[r2SCAN meta-GGA] MnNi4Pt5 (Pmmm, #47): dNN(Ni–Pt) = 2.61 Å, dNN(Mn–Pt) = 2.67 Å
[r2SCAN+rVV10] Ce2PI2 (P-3m1, #164): dNN(Ce–P) = 2.93 Å, dNN(Ce–I) = 3.24 Å
[r2SCAN meta-GGA] Ca3Ni4Si4 (Immm, #71): dNN(Ni–Si) = 2.29 Å, dNN(Ca–Si) = 3.02 Å, dNN(Ca–Ni) = 3.03 Å
[r2SCAN meta-GGA] Hf2TiN3 (Immm, #71): dNN(Hf–N) = 2.21 Å, dNN(Ti–N) = 2.22 Å
[r2SCAN+U+rVV10] TmCrCl6 (C2, #5): dNN(Cr–Cl) = 2.36 Å, dNN(Tm–Cl) = 2.58 Å
[r2SCAN meta-GGA] MgHg2 (I4/mmm, #139): dNN(Mg–Hg) = 2.90 Å
[r2SCAN meta-GGA] LaScPt (P4/nmm): dNN(Sc–Pt) = 2.73 Å, dNN(La–Pt) = 2.84 Å
[r2SCAN meta-GGA] Y2Ag7 (Cmcm, #63): dNN(Ag–Ag) = 2.71 Å, dNN(Y–Ag) = 3.13 Å
[r2SCAN meta-GGA] La2ZnSi2 (C2/m, #12): dNN(Si–Si) = 2.36 Å, dNN(Zn–Si) = 2.46 Å, dNN(La–Si) = 3.12 Å, dNN(La–Zn) = 3.15 Å
[r2SCAN+rVV10] Rb3YPu2S6 (C2/m, #12): dNN(Y–S) = 2.77 Å, dNN(Pu–S) = 2.82 Å, dNN(Rb–S) = 3.31 Å
[r2SCAN+rVV10] Y8SbTe4Se3 (R-3m, #166): dNN(Y–Se) = 2.86 Å, dNN(Y–Sb) = 2.96 Å, dNN(Y–Te) = 3.06 Å
[r2SCAN meta-GGA] Ba5Al (P4/mmm, #123): dNN(Ba–Al) = 3.58 Å, dNN(Ba–Ba) = 3.92 Å